Formula & Symmetry & System & Method & Ionization energy [eV] \\
\hline
rutile ZnF2 & P42/mnm & (110) surface, 10.0 Å film & DFT-PBE & 7.99 \\
trirutile-type MgTa$_{2}$O$_{6}$ & - & (001) face, 4.6 Å thick layer & DFT-PBE & 7.16 \\
GeSiO$_{4}$ & Cc & (010) face, 8.9 Å thick layer & DFT-PBE & 6.85 \\
PbCdSeTe & R3m & (11-20) face, 4.2 Å thick layer & DFT (LDA) & 5.18 \\